We ran r²SCAN on V_O + F near the interface of o-Hf₀.₅Zr₀.₅O₂(100) on amorphous SiO₂ (0.3 Å into the orthorhombic Hf0.5Zr0.5O2 from interface 2) (remark: one site in one model; shallow levels aren't counted; the defect moves or rebonds away from this site; includes a wider rearrangement of the stack) and found that its stable charge across the gap of orthorhombic Hf0.5Zr0.5O2 is 1 e.